Computed values

| crystal | space group | system | functional | remark | result |
|---|---|---|---|---|---|
| α-cristobalite SiO2(101) with 4.9 single silanols per nm² | - | Sb atom (in C8H23OSb2Si2; bonded to 2 Si and Sb) of the adsorbed product of the step O-Sb(OEt)2* + Sb(SiMe3)3 → O-Sb(OEt)(Sb(SiMe3)2)* + SiMe3(OEt) (earlier: Sb(OEt)3 binds at O-H and loses OEt as EtOH), coverage 0.61 per nm² | r²SCAN ΔSCF on r²SCAN+rVV10 geometries | its lab check passed, but had no case like this; its calibration, in a metal, may not carry over; the product may have lower forms; less sure, as electrons probably drifted into a level that the hole pulls down | Sb 3d5/2 core-level binding energy (CLBE, from the surface's pre-adsorption vacuum level, aligned to one measured peak) 533.41 eV |
| dissociation of adsorbed Al(CH3)3 into adsorbed Al(CH3)2 and CH3 on the Al-terminated Al3Ti(110) surface precovered with 17.1 aluminum atoms per nm² | - | 1.4 nm² cell | harmonic transition-state theory on RPBE//rev-vdW-DF2 | the surface itself rearranges | log10 of the site-normalized backward rate constant in s⁻¹ at unit coverages, 300 °C 9.3; log10 of the reaction probability per gas-surface collision at 300 °C -7.1 |
| alpha-quartz GeO2 | P3121 | Al on Ge's site next to Hf on Ge's site, charge 0, spin 1/2, about C1 symmetry, nucleus: Al with 4 O at 1.71 to 1.81 Å, part of the defect, 1.81 Å from the atom with the most spin | r²SCAN on HSE06 geometries | HSE06, which gave the structure, may spread the hole too far | ²⁷Al CQ 12.8 MHz; spin density integrated over the atom's Voronoi cell -0.013 electrons |
| a free-standing (110) film of 6 cation layers cut from rutile (P42/mnm) TiO2 | - | 2×1 cell, bare, doped with 2 Y for Ti and 1 O vacancy per 38 Å² cell, dopants in the middle layers | one-shot HSE06 on r²SCAN+rVV10 orbitals and geometries | not checked against measurements | solution energy (taking up bixbyite Y2O3 and giving off rutile TiO2) 0.726 eV per Y |
| amorphous ternary oxide containing indium and gallium in a mole ratio of 1 to 5 | - | O atom (bonded to 2 In and 1 Ga; 2.63 Å from the defect) at interstitial H (charge -1; as H on metal; nearest metals Ga at 1.7 Å, In at 1.8 Å, Ga at 2.3 Å, In at 2.8 Å and Ga at 3.6 Å) | LAK on r²SCAN geometries | such values missed their lab check; a learned potential made the glass; usually not the lowest form at this charge | ¹⁷O quadrupolar coupling constant C_Q 3.86 MHz |
| hydroxylated (001) surface of monoclinic ZrO2 with 7.5 bridging OH groups per nm² | - | band of the bend of OH bonded to two Zr (the 2nd highest in wavenumber of 4 such; 3 modes per cell) at the reacting site after the step O-H* + HfCl4 → O-HfCl3* + HCl, 1.1 nm² cell | GGA-PBEsol | not checked against measurements; the product may have lower forms; rough, from few k-points | infrared intensity per cell, sum of the two in-plane polarizations 720 km/mol |
| gaseous RuI(CO)2 | - | name: dicarbonyliodoruthenium | G0W0@ωB97X-D3(BJ)//ωB97X-D3(BJ) | not checked against measurements | vertical ionization energy from occupied level 13 (counted from the HOMO, degenerate levels as one) 16.9 eV; vertical ionization energy from occupied level 14 (counted from the HOMO, degenerate levels as one) 19.6 eV; vertical ionization energy from occupied level 15 (counted from the HOMO, degenerate levels as one) 20.4 eV; vertical ionization energy from occupied level 16 (counted from the HOMO, degenerate levels as one) 35.4 eV |
| gas-phase protolysis WH2Cp2 + CH3SH → WH2(CH3S)Cp + CpH | - | - | PBE0-D3(BJ)//ωB97X-D3(BJ) | the same calculation in ωB97M-V missed its lab check on transition metals' reaction enthalpies | molar reaction enthalpy ΔrH at T = 298 K 156.3 kJ/mol |
| Pd substituting for one Ti atom 4.6 Å beneath the Si/Ti-terminated (131) surface of C54 TiSi2 | - | axes a < b < c | RPBE on rescaled rev-vdW-DF2 geometries | the same calculation in rev-vdW-DF2 missed its lab check on pure metals | substitutional formation energy E_form (Pd supplied by solid palladium, Ti removed to solid titanium) 1.12 eV |
| amorphous In-Ga-Zn oxide (In:Ga:Zn = 1:2:1) | - | In atom (bonded to 6 O; to 5 O without the defect; 3.97 Å from the defect) at an O vacancy holding two H (charge 0; as two H on metals; the missing O was bonded to 2 Ga and 1 Zn; nearest metals Zn at 1.7 Å, Ga at 1.9 Å, Ga at 2.1 Å, Ga at 3.1 Å and Zn at 3.3 Å) | LAK on r²SCAN geometries | such values missed their lab check, which had only other elements; a learned potential made the glass | QCC C_Q for In-115 236 MHz |
| SiH2(NEt2)2 adsorbed on Ge(100)-(2×1), with one OH and one H on each dimer, and every OH on the same side of the row | - | coverage 0.39 per nm², intact | r²SCAN+rVV10 | at best metastable, as a reacted form is lower in r2SCAN+rVV10 | shortest O-H···N hydrogen bond length, from surface H to acceptor N 1.80 Å; largest adsorption-induced change in Si-N bond length 0.031 Å; largest adsorption-induced change in C-N bond length 0.012 Å; largest adsorption-induced change in Si-H bond length -0.010 Å |
| hydroxylated monoclinic HfO2 (-111) with terminal and bridging OH densities of 2.3 and 2.3 nm⁻², after substitution of Cl for OH at 4.6 nm⁻² | - | one impact of a neutral 25 eV Ar atom, incident along the normal, aimed at a point 0.1 Å from the highest Hf atom, on a line that passes 1.97 Å from Cl 1.2 Å above the top and 0.10 Å from Hf 0.3 Å below the top, slab at 0 K | r²SCAN molecular dynamics | the total energy wasn't well conserved; one trajectory, not a mean | kinetic energy of all atoms neither sputtered nor reflected at the end of the run (388 fs) 5.02 eV; ΔE_pot at end of run (388 fs) 6.07 eV; energy dissipated by the damping representing the surrounding solid by the end of the 388 fs run 3.87 eV |
| loss of one H atom from adsorbed AlHF2 to the Al/Ru-terminated RuAl(110) surface, leaving AlF2* and H* | - | - | rev-vdW-DF2 | this method puts whole depositions too far uphill | reaction energy with each species adsorbed separately 0.15 eV |
| a-InGaZnO4 | - | Zn atom (bonded to 4 O; 1.87 Å from the defect) at an O vacancy (charge +2; the missing O was bonded to 1 In, 1 Ga and 2 Zn; nearest metals Zn at 1.9 Å, Ga at 2.0 Å, Zn at 2.4 Å, In at 2.5 Å and Ga at 3.2 Å) | LAK on r²SCAN geometries | such values missed their lab check; a learned potential made the glass | ⁶⁷Zn quadrupole coupling C_Q (eQV_zz/h) 21.0 MHz |
| gas-phase proton-transfer reaction Ga(C2H5)F2 + HF → GaF3 + C2H6 | - | - | ωB97X-D3(BJ) | - | length of the reacting Ga–C bond in the first reactant 1.94 Å; first-reactant Mayer bond order for the Ga–C bond that undergoes reaction 1.06; atomic charge of Ga in the first reactant from Hirshfeld population analysis 0.67 e; d(H–F) of the reacting bond in the second reactant 0.93 Å; Mayer's bond order for the reacting hydrogen-fluorine bond in the second-listed reactant 0.97 |
| a-Ga2O3 | - | Ga atom (with a share of the trapped electrons; neighbours O at 1.91, 1.91 and 1.92 Å; nearest metal Ga at 2.53 Å; 1.49 Å from the defect) at an O vacancy with one H 3.0 Å away (charge -1; as H on metal; the missing O was bonded to 3 Ga; the metals nearest to the vacant site are Ga at 1.5 Å, Ga at 1.8 Å, Ga at 2.3 Å, Ga at 3.2 Å and Ga at 3.5 Å) | r2SCAN meta-GGA | not checked against measurements; a learned potential made the glass; metals trap two of the electrons; without the cell's charged background, about 0.2 eV higher per unit of positive charge; with the core hole its sign may differ | initial-state gallium 1s core-electron binding energy minus its mean value in the film without defects 0.13 eV; initial-state gallium 1s core-electron binding energy minus that of the same atom without the defect -0.13 eV |